r2SCAN gives CrN (space group P63/mmc) (-1% uniaxial strain along [1-100]) a computed band gap of 0.00 eV.

r2SCAN gives Sc5Rh4Cu (space group P4/mmm) (+4.5% shear strain between [100] and [001]) a mean distance to the nearest neighbour of 2.745 Å, a shortest distance from Sc to its first shell of neighbours of 2.738 Å and a longest distance from Sc to its first shell of neighbours of 2.848 Å.

PBEsol gives YCu₂Ni₂In (space group P4̄m2) a volume of 14.6 Å³/atom.

BEEF-vdW gives TiBi₂Sb (space group Cmc2₁) (with the lattice vectors of HfBi₂Sb) a density of states within about 0.2 eV of the Fermi level of 0.624 states/eV per atom.

optB88-vdW predicts that TiIr₄Ge₃ (space group I4/mmm) has a density of states within about 0.2 eV of the Fermi level of 0.859 states/eV per atom.

PBEsol predicts that NbZr₂Ru₄Ge₂Si₂ (space group Immm) has a lowest optical phonon at the zone centre (negative if imaginary) of 96.38 cm⁻¹.

HSE06 predicts that MgHfPd2 (space group Fm-3m) has an elastic constant C44 of 53.58 GPa, a Poisson's ratio (Hill average) of 0.357, a longitudinal speed of sound in a polycrystal of 4.361 km/s, a transverse speed of sound in a polycrystal of 2.059 km/s and an elastic Debye temperature of 267.9 K.

HSE06 predicts that ScNi₄Zn (space group F4̄3m) (biaxial ε_∥ = -0.75%, (001) plane) has a density of states within about 0.2 eV of the Fermi level of 0.390 states/eV per atom, an energy relative to the unstrained cell of 0.976 meV/atom and a mean in-plane stress, positive in tension of -1.713 GPa.